Computed values

Formula  Symmetry  Theory  Electron effective mass [m0]
CsTlIn2ICl3  Cm, monoclinic  TASK  0.95